Computed values

Si vacancy near the SiO$_2$/Si(001) interface (model 3), 2.1 Å from interface 1 into the Si, bonded to 4 Si atoms
functional: r2SCAN
remark: one site in one model; shallow levels aren't counted; the defect moves or rebonds away from this site; includes a wider rearrangement of the stack; its rebonding leaves an atom further out short of a bond
stable charge with the Fermi level at the VBM of Si: 1 e
stable charge with the Fermi level at the CBM of Si: -1 e

hydroxylated monoclinic ZrO2(001), with 7.5 bridging OH per nm², O atom (in C5H7O2; bonded to C, and to Zr of the surface) of reacted acetylacetone (enol) (split into C5H7O2 (on Zr) and H (on O)), coverage 0.93 per nm²
functional: r²SCAN ΔSCF on r²SCAN+rVV10 geometries
remark: its lab check passed, but had no case like this; other products may be lower
core-level O 1s binding energy (from the vacuum level of the adsorbate-free surface, calibrated to one measured line): 536.26 eV
core-level O 1s binding-energy shift (relative to the substrate's own line): 1.24 eV
initial-state part of the O 1s shift (relative to the substrate's own line): 0.38 eV
final-state (screening) part of the O 1s shift (relative to the substrate's own line): 0.86 eV

a-GaZnO (Ga:Zn = 2:1), Ga atom (bonded to 4 O; 2.52 Å from the defect) at interstitial H (charge +1; as a hydroxyl; nearest metals Zn at 2.4 Å, Ga at 2.4 Å, Ga at 2.5 Å, Zn at 2.6 Å and Ga at 2.7 Å)
functional: r2SCAN
remark: such values missed their lab check; a learned potential made the glass
quadrupole coupling C_Q of ⁷¹Ga: -11.2 MHz
field-gradient asymmetry η: 0.38

gaseous Mn(SiH3)(CO)5, name: pentacarbonyl(silyl)manganese
functional: binary-encounter-Bethe (BEB) theory on Hartree-Fock orbitals with an ωB97M-V threshold
remark: not checked against measurements; its ionization threshold is unsure
total electron-impact ionization cross section at 10 eV: 0.247 Å²
total electron-impact ionization cross section at 12 eV: 0.849 Å²
total electron-impact ionization cross section at 15 eV: 2.13 Å²
total electron-impact ionization cross section at 20 eV: 4.80 Å²
total electron-impact ionization cross section at 30 eV: 11.0 Å²
total electron-impact ionization cross section at 50 eV: 17.0 Å²

silicon carbide (space group F$\bar{4}$3m, cubic), Sc_Si at the Si core of the Lomer edge dislocation, Burgers vector 1/2⟨110⟩, line along ⟨110⟩, glide plane (001), core structure: 5/7 ring, one defect per 12.3 Å of line
functional: HSE06 on r²SCAN geometries
remark: the same calculation in r2SCAN missed its lab check in Si; the crystal between the cell's cores is strongly sheared
binding energy to the dislocation (positive if they attract, Fermi level 0.34 eV above the valence band): 2.08 eV
binding energy to the dislocation (positive if they attract, Fermi level 2.18 eV above the valence band): 2.22 eV

bare AlN(10$\bar{1}$0) surface, surface Al atom (bonded to 4 N, and to Zr of the adsorbate; 1.0 Å below the adsorbate-free surface's top heavy atom) beside reacted ZrCp(NMe2)3 (split into C9H17N2Zr (on Al and N) and C2H6N (on Al)), at a coverage of 0.59/nm²
functional: PBEsol ΔSCF on r²SCAN+rVV10 geometries
remark: its lab check passed, but had no case like this; its calibration, in a metal, may not carry over; other products may be lower
core-level Al 2p3/2 binding energy (from the vacuum level of the adsorbate-free surface, calibrated to one measured line): 77.66 eV

α-phase Ga$_2$O$_3$ (R-3c) where Cl occupies 1.04% of the O sites, dopant density 6.5 × 10²⁰ cm⁻³, periodic arrangement of neutral dopant atoms, cell size and shape as in the undoped r2SCAN bulk
functional: r2SCAN
remark: not checked against measurements
change from spin-orbit coupling in the Fermi level's depth in the band (undoped host with as many electrons in rigid bands): 0.000 eV

elementary step RuO$_3$(OH)* → RuO$_4$* + H* at the Al/Ru-terminated (110) surface of RuAl
functional: RPBE//rev-vdW-DF2
activation barrier from the adsorbed reactant: 1.25 eV

the gas-phase protolysis WBr5 + (CH3)2NNH2 → W(CH3N(CH3)NH)Br4 + HBr
functional: PW6B95-D3(BJ)//ωB97X-D3(BJ)
remark: the same calculation in ωB97M-V missed its lab check on activation energies; strong spin-orbit coupling is left out
activation enthalpy at 298 K (from separated reactants, doublet path): -28.5 kJ/mol

A-lanthanum oxide, substitutional cobalt impurity at the lanthanum site (CoLa), total magnetization (μB): 4 for q = 0, 3 for q = -1
functional: DD-r²SCAN + one-dimensional multiphonon theory with HSE06 coupling
remark: the host also self-traps holes; from an extrapolated curve; other routes probably dominate; such values missed their lab check badly, and real capture can be far faster
direct multiphonon capture cross-section at 300 K (hole capture at charge -1): 1.2e-18 cm²

rearranged form of amorphous HfO2 with F, then modified (added HF: 1.7 per nm²), recoil ejection of HfF5 from the surface, 10.25 eV recoil along the outward surface normal applied to HfF$_5$ as a unit, bridging ligands included, 1 Hf-O and 4 F-Hf surface bonds, Hf 1.84 Å beneath the topmost atom, 1.19 nm² supercell, T = 0 K, single MD trajectory, fragment taken as the kicked atoms with any ligands carried along, less any that detached
functional: r²SCAN molecular dynamics
remark: may be off, as the trajectory didn't conserve energy well; a learned potential made the glass
magnetic moment within the departing fragment's atomic spheres (at 221.8 fs): 0.00 μB
magnetic moment within the departing fragment's atomic spheres (at 283.3 fs): 0.00 μB
magnetic moment within the departing fragment's atomic spheres (at 355.3 fs): 0.00 μB

aqueous conversion of [Cd(C6H5O7)(OH)(H2O)]²⁻ (roughly trigonal bipyramidal, singlet, ligand bound by 1 alcohol OH and 2 carboxyl O, protonated at coordinated alcohol O) to [Cd(C6H5O7)(OH)]²⁻ (tetrahedral, singlet, ligand bound by 1 alcohol OH and 2 carboxyl O, protonated at coordinated alcohol O), balanced by liquid water; ligand, in any protonation state: citrate
functional: r²SCAN-D4/SMD//B3LYP-D4 with no outer waters
remark: not checked against measurements
standard Gibbs energy change at 25 °C: 1.7 kJ/mol

amorphous In-Ga-Zn oxide (In:Ga:Zn = 3:1:1), O atom (bonded to 2 In and 1 Zn; 3.80 Å from the defect) at an O vacancy (charge +2; the missing O was bonded to 2 In and 1 Ga; nearest metals Ga at 1.7 Å, In at 2.1 Å, In at 2.3 Å, In at 3.2 Å and Ga at 3.3 Å)
functional: HSE06 on r²SCAN geometries
remark: such values missed their lab check; a learned potential made the glass
quadrupole coupling C_Q of ¹⁷O: 5.33 MHz

the aqueous oxidation of the Si-Si bond of SiH(OH)-Si on an edge of a ten-atom cage cut from silicon and capped with H, as on a (100) face (a cluster model of silicon) by H2O2 with HCl, 3 further explicit waters, etchant at 1 mol/L, its parts already together, multistep oxidation
functional: LC-ωPBE-D3(BJ)/SMD//B3LYP-D4
remark: this method missed its lab check; the change with temperature is unreliable
log10 of the Eyring rate per bond in s⁻¹ (80 °C, 1 mol/L of preassociated etchant): -5.6

Ru(EtCp)(dmpd) adsorbed on Ru(10-15) precovered with 5.9 CO per nm², 1.69 nm² cell, dmpd: 2,4-dimethylpentadienyl
functional: optB88-vdW//rev-vdW-DF2
remark: the same calculation in rev-vdW-DF2 missed its lab check on clean surfaces
adsorption energy (negative if bound): -3.69 eV
change in adsorption energy from the clean surface (positive if weaker): 0.49 eV

monoclinic arsenic telluride, substitutional lithium impurity at the arsenic site (LiAs), Wyckoff position 4i, 3-fold coordinated by Te at 2.67 Å on average, Δμ$_i$ = 0 for all elements (elemental references)
functional: r²SCAN+rVV10 with HSE06 band edges
remark: not checked against measurements
formation energy with Fermi level in mid gap: -1.21 eV
most stable charge with Fermi level in mid gap: -2 e

amorphous SiO$_2$ bearing 4.1 silicon-bound CH$_3$ groups per square nanometer, N atom (in a molecule with no bond to the surface; bonded to 2 C and Hf; one of 3 alike) of intact adsorbed HfCp(NMe2)3, at a coverage of 0.69/nm²
functional: PBEsol ΔSCF on r²SCAN+rVV10 geometries
remark: not checked against measurements; one small patch, and a learned potential made the glass
core-level N 1s binding-energy shift (relative to N bonded to 2 C and Hf in gaseous HfCp(NMe2)3, a mean over 3 such atoms): -0.82 eV

the reaction CH3OH* → CH3* + OH* on Ir(211) precovered with 1.8 CH2CHCH2 per nm², 1.09 nm² cell
functional: optB88-vdW//rev-vdW-DF2
remark: the same calculation in rev-vdW-DF2 missed its lab check on clean surfaces' barriers
activation barrier from the adsorbed reactant: 1.42 eV
reverse activation barrier from the separately adsorbed products: 2.44 eV
energy of the transition state relative to the gas-phase reactant: 0.63 eV
energy of the transition state less that on the clean surface, both relative to the gas: 0.12 eV

a single Ge adatom on monolayer WSe2
functional: HSE06+D3(BJ)//r²SCAN+rVV10
remark: not checked against measurements
adsorption energy from the free atom (negative if bound): -1.248 eV

HfZrO4 (space group Pc), Al on Zr's site next to Y on Zr's site, polar orthorhombic phase, Hf and Zr in alternate (001) planes, charge -1, spin 1/2, about C1 symmetry, nucleus: Zr with 7 O at 2.06 to 2.25 Å, 3.6 Å from the atom with the most spin
functional: DD-PBE0 on HSE06 geometries
remark: this charge is never the stable one; the isotropic part is numerically unsure by about 3 MHz; the isotropic part lacks core polarization
isotropic ⁹¹Zr hyperfine coupling a: 4.90 MHz

a-GaZnO (Ga:Zn = 1:2), O atom (bonded to 1 Ga and 3 Zn; 3.01 Å from the defect) at an O vacancy with one H 2.4 Å away (charge -1; as H on metal; the missing O was bonded to 1 Ga and 3 Zn; the metals nearest to the vacant site are Zn at 1.6 Å, Ga at 1.8 Å, Zn at 2.0 Å, Zn at 2.5 Å and Zn at 3.5 Å)
functional: LAK on r²SCAN geometries
remark: such values missed their lab check; a learned potential made the glass; metals trap two of the electrons, and in HSE06 such forms are almost never as stable as charge +1
quadrupole coupling C_Q of ¹⁷O: 1.10 MHz

rhombohedral barium titanate, substitutional molybdenum impurity at the titanium site (MoTi)
functional: DD-RSH-CAM
zero phonon line (hole capture at charge +1): 2.93 eV
relaxation energy (hole capture at charge +1): 1.20 eV
mean phonon energy (hole capture at charge +1): 80 meV
lower bound on the Huang Rhys factor (hole capture at charge +1): 15.0
classical barrier to nonradiative capture (hole capture at charge +1): 0.62 eV
emission peak if radiative (hole capture at charge +1): 1.73 eV

gaseous AlMe2(CF3), name: dimethyl(trifluoromethyl)aluminium
functional: binary-encounter-Bethe (BEB) theory on G0W0 levels//ωB97X-D3(BJ)
remark: not checked against measurements
total electron-impact ionization cross section at 100 eV: 13.9 Å²
total electron-impact ionization cross section at 200 eV: 11.6 Å²
total electron-impact ionization cross section at 500 eV: 7.17 Å²
total electron-impact ionization cross section at 1000 eV: 4.44 Å²

amorphous SiOₓ with x = 1.5 (modelled as Si44O66), reaction Si-Si + H2 → Si-H + H-Si of one molecule with one Si-Si bond, at one 2.34 Å bond picked as typical, with the attacked Si bonded to 2 O and 2 Si, and the leaving Si to 4 Si at angles of 96°, 97° and 104° to the bond
functional: rev-vdW-DF2 on r²SCAN+rVV10 geometries
remark: barely checked against measurements; the glass is a bond-switching model; other bonds change too; probably about 0.2 eV too low, to judge by coupled cluster on molecules
transition-state energy (relative to the free gas and the empty glass): 2.28 eV
activation barrier (from the molecule's lowest state beside the bond): 1.88 eV

bare W(110), band of the skeletal bend at CH bonded to two C and Ru (mixed with the bend of CH bonded to two C and Ru; skeletal bend at Ru bonded to five C and four W; the higher in wavenumber of 2 such; 2 modes per cell) at the reacting site after the step RuCp2 → Ru(C5H5)* + C5H5*, 1.1 nm² cell
functional: r²SCAN+rVV10
remark: such values missed their lab check in r2SCAN+rVV10; the product may have lower forms
harmonic wavenumber (intensity-weighted mean): 839 cm-1

amorphous In2O3, In atom (bonded to 4 O at 1.99 to 2.18 Å), defect-free, quenched sample 5
functional: r2SCAN
remark: such values missed their lab check, which had only other elements; a learned potential made the glass
quadrupole coupling C_Q of ¹¹⁵In: -277 MHz
field-gradient asymmetry η: 0.67

As≡C3 in place of •Si≡C3 near the {0001} 4H-SiC–SiO$_2$ interface, distance from interface 1 0.8 Å, within 4H-SiC, (0001) Si-face in contact with SiO$_2$
functional: r2SCAN
remark: one site in one model; shallow levels aren't counted
stable charge with the Fermi level at the VBM of 4H-SiC: 1 e
stable charge with the Fermi level at the CBM of 4H-SiC: 0.00 e

ferroelectric Pca2_1 Hf$_{0.5}$Zr$_{0.5}$O$_2$(001) film sandwiched between N-terminated TiN(111) electrodes under short-circuit conditions, 8 cation planes thick, ordered alloy, rock-salt TiN strained to fit the film, abrupt single-domain model, polarization counted from cubic fluorite, with 1 O removed for each outermost cation at its top interface, polarized toward the top interface
functional: RPBE on r²SCAN+rVV10 geometries
remark: not checked against measurements; an electrode reconstructed; an electrode reconstructed in the reference capacitor
shift of the top interface's electron barrier from the stoichiometric interface's: -3.41 eV

molecular O$_2$ trapped interstitially in an amorphous In/Ga/Zn oxide, In:Ga:Zn = 4:2:3, at a site beside a void where it rests at charge 0 as a triplet O2 molecule, with O bonded to Zn at 2.32 Å, Zn at 2.37 Å, and O bonded to Zn at 2.23 Å, Fermi level at the conduction band minimum, against O2 gas
functional: DD-PBE0
remark: a learned potential made the glass; not checked against measurements, and a related check on crystals missed; without dispersion; one site in one model; includes a lasting rearrangement of the glass
formation energy (charge -1): 0.34 eV

wurtzite GaN (space group P63mc), Cd on Ga's site next to Mn on Ga's site, charge +1, spin 1, about Cs symmetry, nucleus: Cd with 4 N at 2.15 to 2.28 Å, part of the defect, 3.24 Å from the atom with the most spin
functional: PBEsol on HSE06 geometries
net spin on the atom (in its Voronoi cell): 0.008 electrons

Al(N(CH$_3$)$_2$)2Cl on Al-terminated Ni$_2$Al$_3$(10$\bar{1}$1)
functional: RPBE//rev-vdW-DF2
remark: the same calculation in rev-vdW-DF2 missed its lab check
adsorption energy (negative if bound): -1.90 eV
formation energy (against Al(s), CH4(g), NH3(g), HCl(g) and H2(g)): 1.30 eV

antipolar o-ZrO$_2$ (Pbca) with uncompensated V_O on 1.56% of O sites, coherent with the polar phase's (001) plane at 0% biaxial strain, in its own energetically preferred orientation, Zr$_{32}$O$_{63}$ simulation cell
functional: r²SCAN+rVV10
volume per cation site: 33.56 Å³
mean in-plane stress (positive if tensile): -0.1 GPa